First-principles data

Crystal  Space group  Functional  Calculated least direct gap [eV]  Density [g/cm³]  Energy above competing phases [meV/atom]
Bi<sub>4</sub>ZrSi<sub>5</sub>O<sub>18</sub>  #6  HSE  5.17  5.55  60